Calculated properties

ordered MoAs0.25P0.75 (Pm) by DFT-PBEsol => density of states within about 0.4 eV of the Fermi level 0.588 states/eV per atom, shear modulus (Hill average) 116.1 GPa, Young's modulus (Hill average) 294.8 GPa, highest zone-centre vibration of the computed cell 410.5 cm⁻¹, energy of mixing from MoAs and MoP in the Pnma structure 9.217 meV/atom, Poisson's ratio (Hill average) 0.269
La2Pd4ZnAl3 (C222), neutral La vacancy, 30-atom cell by r2SCAN+SOC => density of states within about 0.4 eV of the Fermi level 0.605 states/eV per atom
intermetallic Pt3Cu4Pb (P-1) by HISS => density of states within about 0.4 eV of the Fermi level 0.213 states/eV per atom
Al4Se3S2 (C2/m) by AM05 => density of states within about 0.4 eV of the Fermi level 0.223 states/eV per atom
titanium palladium telluride TiPdTe4 (P-3m1), neutral Te_Pd defect, simulation box of 24 atoms by HISS => density of states within about 0.4 eV of the Fermi level 0.303 states/eV per atom
Si3CGe2 (P3m1), Sb_Ge defect (site 1 of 2), 1 of 8 replaced by DFT-r2SCAN => density of states within about 0.4 eV of the Fermi level 0.148 states/eV per atom
barium palladium phosphide BaPdP (P213) by DFT-HSE06 => density of states within about 0.4 eV of the Fermi level 0.346 states/eV per atom
tin telluride (Fmmm) by HISS => density of states within about 0.4 eV of the Fermi level 0.167 states/eV per atom
intermetallic V2Ir9Zn (P4/mmm), Cu_Zn defect, 1 of 4 replaced by HISS => density of states within about 0.4 eV of the Fermi level 0.486 states/eV per atom
intermetallic SrMgZn (P-6m2), Al_Zn defect, 1 of 12 replaced by DFT-r2SCAN => density of states within about 0.4 eV of the Fermi level 0.705 states/eV per atom
intermetallic MgHf12Al3 (P4/mmm), neutral Hf_i defect, simulation box of 32 atoms by DFT-PBEsol => density of states within about 0.4 eV of the Fermi level 0.871 states/eV per atom
intermetallic LaCe3Pt16In4 (P-43m) by DFT-HSE06 => density of states within about 0.4 eV of the Fermi level 0.554 states/eV per atom
intermetallic SrPt2In2 (P21/m), La_Sr defect, doped with 12.5% lanthanum by DFT-r2SCAN => density of states within about 0.4 eV of the Fermi level 0.466 states/eV per atom
zirconium niobium nitride Zr3NbN3 (Cmcm) by DFT-r2SCAN => density of states within about 0.4 eV of the Fermi level 0.445 states/eV per atom
MAX-phase Ti2GaN by DFT-HSE06 => density of states within about 0.4 eV of the Fermi level 0.309 states/eV per atom
intermetallic TiIr2Ga (P4/mmm), Hf_Ti defect, 1 of 8 replaced by DFT-r2SCAN => density of states within about 0.4 eV of the Fermi level 0.413 states/eV per atom
A15 V3Si (Pm-3n) by mBEEF => density of states within about 0.4 eV of the Fermi level 1.216 states/eV per atom
intermetallic MgPt2Pd8 (P-1), neutral V_Pt defect, simulation box of 33 atoms by BEEF-vdW => density of states within about 0.4 eV of the Fermi level 1.296 states/eV per atom
lanthanum gold arsenide LaAuAs (P3m1) by DFT-HSE06 => density of states within about 0.4 eV of the Fermi level 0.415 states/eV per atom
intermetallic Fe6Pt3PdNi2 (P4/mmm) by HISS => density of states within about 0.4 eV of the Fermi level 0.355 states/eV per atom, spin polarisation near the Fermi level -43.39 %, largest spin moment on one atom 3.419 μB
Hf15B3C2N10 (C2/m), short dopant–dopant distance by DFT-PBEsol => density of states within about 0.4 eV of the Fermi level 0.225 states/eV per atom, interaction energy of the pair (negative for attraction) 0.058 eV
intermetallic PtNiCu2 (I4/mmm), Pd_Ni defect, 1 of 8 replaced by DFT-PBEsol => density of states within about 0.4 eV of the Fermi level 1.339 states/eV per atom, spin polarisation near the Fermi level -4.42 %, largest spin moment on one atom 0.090 μB
intermetallic MoCo5PtAl (Amm2) by DFT-PBEsol => density of states within about 0.4 eV of the Fermi level 1.218 states/eV per atom, spin polarisation near the Fermi level -24.96 %, largest spin moment on one atom 0.838 μB
disilicon carbide (I-4m2) by v2-sregTM => density of states within about 0.4 eV of the Fermi level 0.136 states/eV per atom